Computed values

According to SevenNet-l3i5+D3(BJ) (machine-learned potential), a neutral interstitial O atom (O_i) in tetragonal Cl3CuRb in I4/mmm (relative to the pure elements, supercell of 30 atoms) has an E_f of 0.7 eV. According to MACE-MPA-0 (machine-learned potential), a neutral Ni vacancy (VNi) (next to 6 Fe, 2 Ni and 4 Pt) in orthorhombic Fe4MnNi4Pt3 in Pmmm (relative to the pure elements, supercell of 48 atoms) has an E_f of 1.7 eV. According to DFT-PBEsol, the (100) surface of monoclinic AsCa2NZn in P2_1/m (d_slab = 6.3 Å) has an electron affinity of 2.0 eV. At the DFT-PBEsol level, trigonal O6Pd2Zr in P-31m shows an enthalpy of formation of -1.4 eV/atom.